compound	case	method	remark	harmonic frequency [cm-1]
α-cristobalite SiO2(101) slab bearing 4.9 single silanols (≡Si-OH) per square nanometer of surface	band of the symmetric N-C stretch of CH3 bonded to N (one mode per cell) at the reacting site before the step O-Hf(C5H5)(NMe2)(OH)* + H2O → O-Hf(C5H5)(OH)2* + HNMe2 (earlier: HfCp(NMe2)3 binds at O-H and loses NMe2 as HNMe2, then H2O replaces the grafted group's NMe2 with OH, releasing HNMe2), 1.6 nm² cell	rev-vdW-DF2	such values missed their lab check in r2SCAN+rVV10	939